rutile-type ZrO2 (space group P42/mnm), (001) surface, 8.1 Å film by PBEsol => ionization potential 5.2 eV
ordered Sn0.8Ge0.2Se0.2Te0.8 (11-20) surface (space group R3m, #160), 8.7 Å film by PET-MAD-S 1.6 (machine-learned potential) => surface energy 0.2 J/m²